DFT results

- hydroxylated (-111) face of monoclinic-phase HfO2 bearing 2.3 terminal and 2.3 bridging OH groups per square nanometer, surface Hf atom (bonded to 6 O, and to Cl of the adsorbate; 1.9 Å below the adsorbate-free surface's top heavy atom; one of 2 alike) beside intact adsorbed PCl3, adsorbate coverage of 0.76 per nm²: PBEsol ΔSCF on r2SCAN+rVV10 geometries (remark: its lab check passed, but had no case like this; at best metastable, as a reacted form is lower; less sure for a transition metal in a compound) ΔEB(Hf 4f7/2) relative to the substrate line 0.14 eV